Computed values

PET-MAD-S 1.6 (machine-learned potential) run on Ga2AlAs3 (P31m) finished: second-order elastic constant C44 = 32.53 GPa, Poisson's ratio (Hill) = 0.250, estimated Vickers hardness (empirical correlation) = 6.043 GPa, vL (polycrystal) = 5.034 km/s, transverse acoustic velocity vT in polycrystalline form = 2.908 km/s, Debye temperature from elastic constants = 338.6 K